When GaAs–GaP alloy (10% GaP) doped with Zn to 10^17.9 cm⁻³, grown at 800 °C, anion share 0.94 and a hydrogen partial pressure of 10^−1.5 bar, with a post-growth anneal at 425 °C is calculated with r2SCAN, the supersaturation (μ − μ$_{sat}$) is -0.944 eV. When Th$_2$TlC$_2$Te$_2$ [#12] is calculated with DFT-r2SCAN, the heat of formation is -0.83 eV/atom. When Pt$_2$PbBi$_2$Sb [#6] is calculated with r2SCAN+rVV10, the cell volume per atom is 25.5 A^3/atom. When RbPaO$_3$ [#148] is calculated with DFT-HSE06, the theoretical band gap is 5.46 eV.